Computed values

HgMnTe₂ in P-4m2
functional: PET-OMat-S (machine-learned potential)
remark: not the ground state
bulk modulus: 36 GPa

Mg2HfGeO6 in R3
functional: PBEsol
calculated energy band gap: 4.00 eV

PtFe in Pm-3m, fixed CoFe cell
functional: r2SCAN
net magnetization: 1.67 μB/atom
observed: unstrained PtFe (L1_0, P4/mmm): saturation moment per atom = 1.7 μB (approximate value, magnetometry)

Cd3ZnTe2Se2 in Cmm2, +0.75% uniaxial strain along [010]
functional: LDA
hole effective mass (harmonic mean over directions): 0.125 m_0
strain energy: 0.227 meV atom⁻¹
longitudinal stress in uniaxial tension (+) or compression (−): 0.386 GPa

Pb₂HfTiO₆ in P4/mmm, external pressure of 2 GPa
functional: WC
atomic volume: 13.0 Å³/atom

MnCuF₄ in Cmmm
functional: PET-OMat-S (machine-learned potential)
lowest zone-centre optic mode frequency (negative when imaginary): -175.5 cm^-1

AuTe₂I in Pmma, uniaxial [001] strain of +1%
functional: PBE
strain energy: 0.325 meV atom⁻¹
longitudinal stress in uniaxial tension (+) or compression (−): 0.322 GPa

B₆N₅P in R3, biaxially strained by -2.4% in the (0001) plane
functional: revPBE
electron effective mass m*: 0.41 m_0

AgNa₃O₂ in R-3m
functional: PBEsol
calculated energy band gap: 1.31 eV

CsCl-type LiAg in Pm-3m
functional: PBE
density of states within about 0.2 eV of the Fermi energy: 0.299 states/eV per atom
⟨v_F⟩: 9.947 10⁵ m/s
polycrystalline shear modulus in the Voigt-Reuss-Hill approximation: 13.88 GPa
Hill Young's modulus E_H: 37.62 GPa
C11: 48.47 GPa
C12: 40.90 GPa

ZrSn₂SiO₈ in C2/m
functional: PBE
E_form: -2.24 eV atom⁻¹

BaMgAs in I4/mmm
functional: PBEsol
remark: doubtful: it relaxed to a cell whose proportions differ from the given one's by over 8%
atomic volume: 28.1 Å³/atom